Pb3ZrTi2O9 in Pm, No. 6 was studied in GGA-PBEsol (remark: doubtful), where its effective mass of electrons equals 1.00 m₀. Within r²SCAN, InAl4P2As3 in I-4m2 (remark: doubtful) is found to have an effective mass of electrons of 0.40 m₀.